{"compound": "Y6Ag5", "space_group": "Immm, orthorhombic", "method": "DFT (r2SCAN)", "nearest neighbours (Y–Ag) [Å]": 3.08}
{"compound": "CaBiIrO6", "space_group": "P-31c, trigonal", "method": "DFT (r2SCAN)", "electrons per atom (filled shells, Bi 6s)": 1.6, "band centre from the Fermi level (filled shells, Bi 6s) [eV]": -8.66, "electrons per atom (filled shells, Bi 6p)": 1.2, "band centre from the Fermi level (filled shells, Bi 6p) [eV]": -4.56, "electrons per atom (filled shells, Ir 5d)": 6.0, "band centre from the Fermi level (filled shells, Ir 5d) [eV]": -5.27}
{"compound": "YCr4Al8", "space_group": "I4/mmm, tetragonal", "method": "DFT (r2SCAN)", "shear modulus [GPa]": 86.2, "Young's modulus [GPa]": 200, "Poisson ratio": 0.16, "density [g/cm³]": 4.04, "hydrostatic bulk modulus [GPa]": 97.2, "universal anisotropy index": 0.06}
{"compound": "Nb5VW4", "space_group": "P4/mmm", "method": "DFT (r2SCAN)", "mean Bader basin volume (Nb) [Å³]": 15.1, "mean Bader basin volume (V) [Å³]": 13.9, "mean Bader basin volume (W) [Å³]": 19.5}
{"compound": "Ca3YAl8", "space_group": "R3m, rhombohedral", "method": "DFT (r2SCAN)", "formation energy [eV per atom]": -0.41}
{"compound": "V5Ru6Ir", "space_group": "Immm, orthorhombic", "method": "DFT (r2SCAN)", "calculated band gap with spin-orbit coupling [eV]": 0.00}
{"compound": "ordered Ba0.5Ca0.5Zn", "space_group": "Pmc21, orthorhombic", "method": "DFT (r2SCAN)", "nearest neighbours (Zn–Zn) [Å]": 2.53, "nearest neighbours (Ca–Zn) [Å]": 3.08, "nearest neighbours (Ba–Zn) [Å]": 3.49}
{"compound": "C4H10CaN2O5", "space_group": "P-1, triclinic", "method": "DFT (r2SCAN)", "r2SCAN gap without the coupling [eV]": 5.05}